{"compound": "trigonal LiYZnN₂", "space_group": "No. 156", "system": "element: Zn", "method": "r2SCAN, harmonic", "single-axis r.m.s. atomic displacement √⟨u²⟩ of Zn at T = 298 K (r2SCAN meta-GGA) [Å]": 0.077}